Simulation summary

Substitutional Be on the Ge site in Ge4Se3S [P-1] (ordered alloy, Wyckoff 2i, site coordination 1 S + 2 Se, d_avg = 2.53 Å) was studied in DFT-HSE06 (remark: a lower state may be missing), where its only stable charge state equals 0.00 e.

A Zn atom (bonded to 4 O; 3.96 Å from the defect) at an O vacancy holding one H (charge -1; as H on metal; the missing O was bonded to 2 In and 1 Zn; nearest metals In at 1.4 Å, In at 2.0 Å, Zn at 3.1 Å, Zn at 3.2 Å and In at 3.7 Å) in amorphous ternary oxide containing indium and zinc in a mole ratio of 2 to 1 was studied in HSE06 on r²SCAN geometries (remark: such values missed their lab check; a learned potential made the glass; metals trap two of the electrons, and in HSE06 such forms are almost never as stable as charge +1; includes a lasting rearrangement of the glass), where its ⁶⁷Zn NQCC (C_Q) equals 33.0 MHz.

A Ga atom (bonded to 5 O; 2.69 Å from the defect) at interstitial H (charge -1; as a hydroxyl; nearest metals Ga at 2.4 Å, Ga at 2.7 Å, Ga at 2.7 Å, In at 2.7 Å and In at 2.8 Å) in In-Ga-Zn oxide (amorphous, 1:3:2 metal atomic ratio) was studied in DFT-r2SCAN (remark: not checked against measurements; a learned potential made the glass; metals trap two of the electrons, and in HSE06 such forms are almost never as stable as charge +1; without the cell's charged background, about 0.2 eV higher per unit of positive charge; with the core hole its sign may differ), where its Ga 1s binding energy shift without final-state effects, relative to the Ga average in the defect-free film equals -0.06 eV and its Ga 1s binding energy shift in the initial-state approximation, relative to the same atom without the defect equals -0.06 eV.

A Zn atom (bonded to 4 O; 3.18 Å from the defect) at an O vacancy holding one H (charge -1; as H on metal; the missing O was bonded to 1 In, 1 Ga and 1 Zn; nearest metals In at 1.6 Å, Zn at 1.9 Å, Ga at 2.1 Å, Ga at 3.1 Å and Ga at 3.3 Å) in In-Ga-Zn oxide (amorphous, 1:2:1 metal atomic ratio) was studied in DFT-r2SCAN (remark: not checked against measurements; a learned potential made the glass; it may ionize in a larger cell; metals trap two of the electrons, and in HSE06 such forms are almost never as stable as charge +1; includes a lasting rearrangement of the glass; without the cell's charged background, about 0.2 eV higher per unit of positive charge; with the core hole its sign may differ), where its Zn 1s binding energy shift without final-state effects, relative to the Zn average in the defect-free film equals 0.69 eV and its Zn 1s binding energy shift in the initial-state approximation, relative to the same atom without the defect equals 0.37 eV.